Calculated properties

| compound | system | theory | remark | initial-state O 1s BE shift vs. the overall O mean, averaged over the 3 atoms with 3 In and 1 Zn nearest neighbors [eV] | initial-state O 1s BE shift vs. the overall O mean, averaged over the 8 atoms with 1 In and 2 Ga nearest neighbors [eV] | mean O 1s core-level binding-energy shift for the 4 sites with 1 In, 2 Ga and 1 Zn nearest neighbors (initial state, relative to the mean of all O sites) [eV] | mean O 1s core-level binding-energy shift for the 22 sites with 1 In, 1 Ga and 1 Zn nearest neighbors (initial state, relative to the mean of all O sites) [eV] | mean O 1s core-level binding-energy shift for the 8 sites with 1 In, 1 Ga and 2 Zn nearest neighbors (initial state, relative to the mean of all O sites) [eV] | initial-state O 1s BE shift vs. the overall O mean, averaged over the 3 atoms with 1 In and 2 Zn nearest neighbors [eV] |
|---|---|---|---|---|---|---|---|---|---|
| low-density a-InGaZnO4 model with ρ = 5.24 g·cm⁻³ | 96 O atoms, quenched, defect-free, sample ID 1 | r2SCAN meta-GGA | not checked against measurements; a learned potential made the glass | 0.10 | 0.05 | 0.02 | -0.01 | 0.28 | -0.47 |